initial complex formed between Mo(C6H6)(CO)2 and HI in the gas phase before the oxidative-addition step that yields MoH(C6H6)I(CO)2, calculated as a singlet
functional: r2SCAN-D4//ωB97X-D3(BJ)
remark: not checked against measurements
H − H(separated reactants) at 298 K: -83.8 kJ/mol

elementary step CH3CH2OH* → CH2CH2OH* + H* on CH2CHCHCH2-covered Ru(0001) with 2.0 preadsorbed CH2CHCHCH2 per nm², periodic surface cell of 1.02 square nanometres
functional: RPBE//rev-vdW-DF2
remark: any barrier to entering the layer is left out
apparent activation barrier, referenced to the gas-phase reactant: 1.32 eV